Calculated properties

r2SCAN run on oxygen-vacancy–hydrogen complex near the amorphous HfO2/amorphous SiO2 interface (model no. 2), 1.0 Å into the amorphous HfO2 from interface 1 (remark: one site in one model; a metastable level in HSE06; the passivant doesn't stay bonded at the defect; a nearby site is lower; a lower state of another sort isn't counted; its depth differs with its charge; the same calculation in HSE06 missed its lab check) finished: transition level above valence band of amorphous HfO2 (+3/+2) = 3.08 eV